Calculated properties

| Formula | Space group | Method | Remark | Result | lab value |
|---|---|---|---|---|---|
| NbO2F | Cc | r2SCAN meta-GGA | - | elastic constant C$_{46}$ -25.1 GPa | - |
| Bi$_2$Hg$_3$S$_2$Cl$_8$ | C2/m, #12 | r2SCAN+rVV10 | - | shear modulus G 11.7 GPa; Young's modulus 31.2 GPa; Poisson's ratio 0.34; D$_{calc}$ 5.71 g/cm^3; K 32.4 GPa; elastic anisotropy (universal index) 0.62 | Bi2Hg3S2Cl8 (monoclinic): density 5.744 g/cm³ (X-ray density) |
| Ir$_2$Ga | C2/m, #12 | r2SCAN meta-GGA | - | volume per atom 14.2 Å³ per atom | - |
| YScAsTe | R3m, #160 | r2SCAN+rVV10 | - | intensity reflection coefficient at 450 nm 34 %; intensity reflection coefficient at 550 nm 32 %; intensity reflection coefficient at 633 nm 34 %; intensity reflection coefficient at 650 nm 33 % | - |
| Sr$_3$Rh$_2$Bi$_4$ | C2/m, #12 | r2SCAN+rVV10 | metallic, and in good metals electrons carry most of the heat | B/G 2.59; v$_l$ 2.99 km s⁻¹; shear-wave speed c$_s$ 1.51 km s⁻¹; average sound velocity 1.69 km s⁻¹; Debye temp. 165 K; glass limit of κ$_{lat}$ 0.36 W m⁻¹ K⁻¹ | - |
| orthopyroxene MgGeO$_3$ | - | r2SCAN meta-GGA | - | electron DOS effective mass 0.40 m_0; N$_C$ (300 K) 6.3e+18 per cm³; energy difference between the first and second conduction bands 0.36 eV; hole eff. mass 12 m_0; m$_h$* (DOS) 8.7 m_0; VB effective density of states at room temperature 6.5e+20 per cm³ | - |
| C$_{32}$H$_{22}$F$_2$N$_6$NiS$_4$ | P$\bar{1}$, #2 | HSE06 hybrid DFT | - | theoretical lowest direct bandgap 2.72 eV; theoretical band gap with SOC 2.68 eV | - |
| Pd$_5$BiTe | P4/mmm, #123 | r2SCAN meta-GGA | - | ε″ (interband, 3 eV) 11; ε″ (interband, 5 eV) 5.8 | - |
| C$_{12}$H$_{12}$CdI$_2$N$_2$ | C2/c, #15 | r2SCAN+SOC | - | valence-band spin splitting 0.00 meV; α (VB spin splitting) 0.00 eV Å; conduction-band spin splitting Δ$_c$ 0.00 meV; linear spin-splitting coefficient of the conduction band 0.00 eV Å | - |
| K3InNp2S6 | C2/m | r2SCAN+rVV10 | - | electron effective mass along b 0.22 m_0; m$_e$*[100] 0.22 m_0; m$_e$* (⊥ ab) 20 m_0 | - |
| Y$_2$Ru$_2$Zn$_3$ | C2/m, #12 | r2SCAN meta-GGA | - | bare conduction-electron plasma energy E$_p$ 3.31 eV; lowest unscreened intraband plasma energy over electric-field directions 2.84 eV; lowest plasmon excitation energy 13.05 eV; total solar absorptance of an opaque surface 43 %; visible light transmittance of a 10 nm film 24 %; width of the photon-energy range with hyperbolic dispersion 0.00 eV | - |
| ScCo3Si2 | P6/mmm | r2SCAN meta-GGA | - | absolute value of the nuclear quadrupole coupling constant of cobalt 20.9 MHz; frequency of the uppermost Co NQR line 4.34 MHz; V$_{zz}$(Si) -4.70 ×10²¹ V/m²; quadrupole asymmetry parameter for silicon 0.00 | - |
| Ca4PBr5 | C2/m | r2SCAN+rVV10 | - | electron DOS effective mass 0.89 m_0; N$_C$ (300 K) 2.1e+19 per cm³; energy difference between the first and second conduction bands 0.52 eV; hole eff. mass 1.1 m_0; m$_h$* (DOS) 2.4 m_0; VB effective density of states at room temperature 9.4e+19 per cm³ | - |
| Pt$_8$Cu$_2$In | C2/m, #12 | r2SCAN meta-GGA | - | Fermi-level DOS projected onto Pt 5d orbitals (per eV per Pt atom) 0.80; Fermi-level DOS projected onto Cu 3d orbitals (per eV per Cu atom) 0.24; Fermi-level DOS projected onto In 5s orbitals (per eV per In atom) 0.044; Fermi-level DOS projected onto In 5p orbitals (per eV per In atom) 0.16 | - |
| Nb$_2$RuAu | P4/mmm, #123 | r2SCAN meta-GGA | - | average Bader volume of Nb 13.9 Å³; average Bader volume of Ru 17.6 Å³; average Bader volume of Au 19.9 Å³ | - |
| Sc$_3$RhN | Cmcm, #63 | r2SCAN meta-GGA | - | bare conduction-electron plasma energy E$_p$ 2.26 eV; lowest unscreened intraband plasma energy over electric-field directions 1.43 eV; lowest plasmon excitation energy 11.57 eV; plasmonic figure of merit −ε′/ε″ at 633 nm 0.05; total solar absorptance of an opaque surface 49 %; visible light transmittance of a 10 nm film 44 % | - |